DFT results

| compound | space group | case | functional | remark | result |
|---|---|---|---|---|---|
| Li2AgAuSnS4 | I222 | - | TM | - | volume per atom 20.4 Å³/atom |
| TaS | R-3m | - | SCAN+rVV10 | - | volume per atom 15.3 Å³/atom |
| BeC₂ | P4₂/mnm | - | vdW-DF3-opt1 | - | volume per atom 9.3 Å³/atom |
| ScAlN2 | R-3m | at 5 GPa | r2SCAN meta-GGA | without LO-TO splitting | highest-frequency Γ mode without LO–TO splitting 719 1/cm |
| Te₂Se | P6₃mc | pressurized to 6 GPa | rVV10 | without LO-TO splitting | highest-frequency Γ mode without LO–TO splitting 199 1/cm |
| LaIrPt | Imma | - | DFT-LDA | - | ΔEf -0.86 eV/atom |
| RbCdIrBr₆ | P312 | - | HISS | - | volume per atom 34.8 Å³/atom |
| Sc₂AgAl | Cmcm | - | r2SCAN meta-GGA | - | volume per atom 19.8 Å³/atom |
| Rb₂CsTcO₄ | I4̄ | - | r2SCAN meta-GGA | - | static dielectric constant 9.0 |
| Al₃Ni₂ | Immm | (100) biaxial strain, ε∥ = +2%, ε⊥ = 0 | GGA-PBEsol | - | DOS within ~0.2 eV of EF 0.441 states/eV per atom; ΔE vs. the undeformed cell 10.01 meV/atom; average in-plane normal stress (+ tensile, − compressive) 5.788 GPa |
| HfTa₃CN₃ | Amm2 | - | r2SCAN meta-GGA | - | DOS within ~0.2 eV of EF 0.280 states/eV per atom |
| Ta3Nb3Mo2WMn3 | Imm2 | - | GGA-PBEsol | - | DOS within ~0.4 eV of EF 0.643 states/eV per atom; shear modulus (VRH average) 101.4 GPa; Hill-averaged Young's modulus 266.9 GPa; Γ-point frequency of the computational cell's topmost phonon branch 255.5 1/cm; ΔH_mix relative to TaNbMoMn (F4̄3m) and TaNbWMn (F4̄3m) -0.354 meV/atom; ν_VRH 0.316 |